Simulation summary

Crystal; Symmetry; System; Method; Remark; Substitution energy E_sub [eV]
kesterite copper zinc tin selenide; -; Mo-on-Cu substitution (Mo_Cu) (site 1 of 2), 1 in 8; DFT-r2SCAN; -; 2.4
Li2AgTlCl6; R3; Sn-on-Tl substitution (Sn_Tl), 1 in 4; OFR2; doubtful: it includes the strain energy of another functional's geometry; -0.6
WRuNi2; I-4m2; Au-on-Ru substitution (Au_Ru), 1 in 8; DFT-PBEsol; -; 0.4
ScCuHfS4; Imma; P substituting for S (next to 1 Cu, 1 Hf and 2 Sc), 1 in 16; r2SCAN+D3(BJ); -; 2.7
WAl4; Cm; Sn substituting for Al (site 2 of 7), 1 in 24; DFT-r2SCAN; -; 0.8
La3Pt2CuIn3; P31m; Gd-on-La substitution (Gd_La), 1 in 9; DFT-HSE06; -; 0.1
WCr4Al; F-43m; Sb-on-Cr substitution (Sb_Cr), 1 in 16; DFT-PBEsol; -; 1.9
C11b Ti2Pd; -; Ga-on-Pd substitution (Ga_Pd), 1 in 9; N12; doubtful: it includes the strain energy of another functional's geometry; 0.3
YB6 (yttrium hexaboride); Pm-3m; Al-on-B substitution (Al_B), 1 in 24; DFT-r2SCAN; -; 3.7
RbGdTe4; P4/nbm; Sr-on-Gd substitution (Sr_Gd), 1 in 4; DFT-r2SCAN; -; 0.5
Mg2ZrFeRh4; P4/mmm; Ca-on-Mg substitution (Ca_Mg) (site 2 of 2), 1 in 8; MACE-MPA-0 (machine-learned potential); -; 1.3
BaPd3Ga2; P6/mmm; Zn substituting for Pd, 1 in 18; PET-OMAD-S (machine-learned potential); -; 1.0
K2AgSb; Cmcm; Zn-on-Ag substitution (Zn_Ag), 1 in 8; SevenNet-l3i5 (machine-learned potential); -; 0.1
Zn2SiO4-V; Imma; Ge substituting for Si, 1 in 4; PBEsol+D3(BJ); doubtful: it includes the strain energy of another functional's geometry; 3.4
AgCdAlTe3; Cm; Na-on-Cd substitution (Na_Cd), 1 in 6; PET-OMat-S+D3(BJ) (machine-learned potential); -; -0.4
Fe2CoGe; F-43m; Si-on-Ge substitution (Si_Ge), 1 in 8; MACE-MPA-0 (machine-learned potential); -; -0.8
1T'-TaTe2; C2/m; Sb substituting for Te (site 3 of 3), 1 in 18; r2SCAN+D3(BJ); -; 1.0
Ca4IrO6; R-3c; Ge-on-O substitution (Ge_O), 1 in 24; DFT (LDA); doubtful: it includes the strain energy of another functional's geometry; 6.2
CsYbCl3; R-3m; Ba-on-Cs substitution (Ba_Cs), 1 in 7; DFT-r2SCAN; -; 2.0
Ba2AuSn3; Fmmm; Pt-on-Au substitution (Pt_Au), 1 in 4; DFT (LDA); doubtful: it includes the strain energy of another functional's geometry; -0.2
VWGeSi3; Amm2; Mo substituting for W, 1 in 6; PET-OMat-S (machine-learned potential); -; -0.5
Ca5Ir3O12; P-62m; P-on-O substitution (P_O) (5-fold site), 1 in 24; BLYP; doubtful: it includes the strain energy of another functional's geometry; 5.4
Mg2AgGaTe4; I-42m; Sn-on-Ga substitution (Sn_Ga), 1 in 4; DFT-r2SCAN; -; 1.2
Fe3CoPt2Ni2; Pmmm; Cu-on-Fe substitution (Cu_Fe) (next to 4 Fe, 4 Ni and 4 Pt), 1 in 12; DFT-PBEsol; -; 0.2